Simulation summary

We ran LAK on r2SCAN geometries on an O atom (bonded to 2 In and 1 Ga; to 1 In and 2 Ga without the defect; 3.38 Å from the defect) at interstitial H (charge -1; as a hydroxyl; nearest metals Ga at 2.3 Å, In at 2.4 Å, Ga at 2.4 Å, Ga at 2.6 Å and In at 3.0 Å) in amorphous form of InGaZnO$_4$ (remark: such values missed their lab check; a learned potential made the glass; metals trap two of the electrons, and in HSE06 such forms are almost never as stable as charge +1; includes a lasting rearrangement of the glass; the sign means little, as η is near 1) and found that its quadrupole coupling C_Q of ¹⁷O is 4.77 MHz.